DFT results

| Formula | Space group | System | Theory | Density of states within about 0.4 eV of the Fermi level [states/eV per atom] |
|---|---|---|---|---|
| VCoNi3Si7 | Amm2 | gallium replacing silicon (site 3 of 5), substituted fraction x = 1/14 | HSE06 | 0.166 |